tetragonal PbTiO3, substitutional Ca impurity at the Ti site (CaTi); DD-RSH-CAM; distance from the Ca atom to its nearest neighbour, O (charge 0) 2.22 Å; displacement of the Ca atom from the lattice site (charge 0) 0.08 Å; distance from the Ca atom to its nearest neighbour, O (charge -2) 2.18 Å; displacement of the Ca atom from the lattice site (charge -2) 0.15 Å